Simulation summary

HfTi4MoN6 in P4/mmm / mBEEF (remark: doubtful: it includes the strain energy of another functional's geometry) / E_f -1.5 eV atom⁻¹
Y3Au2Ag in P4/mmm / hybrid DFT (HSE06) / E_f -0.7 eV atom⁻¹